{"formula": "monoclinic Pt2 Se6 Zr1", "sg": "C2/m", "case": "+2.4% biaxial strain in the (001) plane", "xc": "HSE06+D3", "calculated smallest direct gap [eV]": 1.198, "hole mass (harmonic mean over directions) [m_e]": 0.469}
{"formula": "LiNbO3-type TiNiO3", "xc": "GGA-PBEsol", "remark": "not the ground state", "elastic constant C44 [GPa]": 74.09, "largest spin moment on one atom [μB]": 1.487, "Poisson's ratio (Hill average)": 0.335, "longitudinal speed of sound in a polycrystal [km/s]": 7.702, "transverse speed of sound in a polycrystal [km/s]": 3.838, "elastic Debye temperature [K]": 598.8, "expt.": "TiNiO3 (R-3): ordered moment = 2.3 μB (for Ni, neutron diffraction)"}
{"formula": "HfMn2Ga5", "sg": "I4/mmm", "case": "spins ferromagnetic", "xc": "GGA-PBEsol", "energy of formation [eV per atom]": -0.30}
{"formula": "orthorhombic MgIn2Te4 (magnesium indium telluride)", "sg": "Ama2", "xc": "sX-LDA", "calculated smallest direct gap [eV]": 0.910}
{"formula": "Sn2C3", "sg": "R3m", "case": "at 2 GPa", "xc": "GGA-PBEsol", "volume [Å³ per atom]": 13.7}
{"formula": "SO3", "sg": "P-421c", "case": "at 2 GPa", "xc": "HSE06+BSE", "binding energy of the lowest direct exciton [eV]": 2.253, "energy of the lowest bright exciton [eV]": 5.780, "refractive index at 589 nm with excitons": 1.703}
{"formula": "monoclinic N2 Se2 Sr5", "sg": "C2/m", "xc": "GGA-PBEsol", "volume [Å³ per atom]": 25.7}
{"formula": "orthorhombic Co5 Ta3", "sg": "Cmmm", "xc": "v2-sregTM", "density of states within about 0.2 eV of the Fermi level [states/eV per atom]": 0.896}
{"formula": "orthorhombic Hf2 Mo1 N6 Nb3", "sg": "Amm2", "xc": "HSE", "calculated band gap [eV]": 0.00}
{"formula": "orthorhombic Co2 Hf4 Ir1 Ni1", "sg": "Pmm2", "xc": "PET-OMat-S (machine-learned potential)", "volume [Å³ per atom]": 16.6}
{"formula": "cubic In6 Zr1", "sg": "Fm-3m", "xc": "PET-MAD-S 1.6 (machine-learned potential)", "remark": "without LO-TO splitting", "top optical phonon [cm⁻¹]": 171}
{"formula": "tetragonal Cr1 Ir6 V1", "sg": "P4/mmm", "xc": "HSE", "energy of formation [eV per atom]": -0.38}
{"formula": "orthorhombic C2 Fe1 Sc1", "sg": "Amm2", "xc": "GGA-PBEsol", "remark": "without LO-TO splitting", "top optical phonon [cm⁻¹]": 1260}
{"formula": "Hf2GeSiO8", "sg": "P-4m2", "case": "+1.5% biaxial strain in the (001) plane", "xc": "PET-MAD-S 1.6+D3(BJ) (machine-learned potential)", "volume [Å³ per atom]": 11.9}
{"formula": "tetragonal Au1 Cu2 Ge1 Te4", "sg": "I-42m", "case": "+1% biaxial strain in the (001) plane", "xc": "GGA-PBEsol", "density of states within about 0.2 eV of the Fermi level [states/eV per atom]": 0.449, "energy relative to the unstrained cell [meV/atom]": 0.941, "mean in-plane stress, positive in tension [GPa]": 0.544}
{"formula": "monoclinic Ge1 O8 Ti2 Zr1", "sg": "Cm", "case": "at 2.5 GPa", "xc": "r²SCAN", "longest distance from O to its first shell of neighbours [Å]": 2.433, "change in volume [%]": -1.256}
{"formula": "CsHgN3O6", "sg": "R3", "case": "-3% biaxial strain in the (0001) plane", "xc": "r²SCAN", "volume [Å³ per atom]": 15.1}
{"formula": "trigonal Pd1 Sn1 Ta6", "sg": "P3", "xc": "PET-OMAD-S (machine-learned potential)", "shear modulus (Hill average) [GPa]": 71.54, "Young's modulus (Hill average) [GPa]": 190.6, "elastic constant C11 [GPa]": 277.8, "elastic constant C12 [GPa]": 131.2, "elastic constant C13 [GPa]": 157.2, "elastic constant C33 [GPa]": 257.9}
{"formula": "octahydridosilsesquioxane (Si2O3H2)", "xc": "DD-RSH-CAM", "onset of strong absorption (10 per μm) [eV]": 12.03, "reflectance at 589 nm [%]": 3.343, "refractive index at 589 nm": 1.448, "extinction coefficient at 589 nm": 0.000, "refractive index at 193 nm": 1.508, "extinction coefficient at 193 nm": 0.000}
{"formula": "NbGeAs", "sg": "P4/nmm", "xc": "vdW-DF-C09", "volume [Å³ per atom]": 17.1}
{"formula": "orthorhombic Nb11 Ti1", "sg": "Immm", "case": "at 8 GPa", "xc": "GGA-PBEsol", "volume [Å³ per atom]": 16.7}
{"formula": "orthorhombic K1 Ni2 P2 Sb2", "sg": "Immm", "case": "+3% shear strain between [010] and [001]", "xc": "GGA-PBEsol", "density of states within about 0.2 eV of the Fermi level [states/eV per atom]": 0.412, "energy relative to the unstrained cell [meV/atom]": 1.170, "shear stress [GPa]": 0.508}
{"formula": "hexagonal Pd5 Si1", "sg": "P-62m", "xc": "vdW-DF-C09", "calculated band gap [eV]": 0.00}
{"formula": "tetragonal Al2 Au1 Ge1 Sr1", "sg": "I4mm", "case": "at 1.5 GPa", "xc": "LDA", "density of states within about 0.2 eV of the Fermi level [states/eV per atom]": 0.254}